First-principles data

Crystal; Space group; Functional; Remark; Energy of mixing from Sr2Si3 and Ba2Si3 in the Cmcm structure [meV/atom]
BaSr3Si6; No. 38; LDA; doubtful: it includes the strain energy of another functional's geometry; -1.193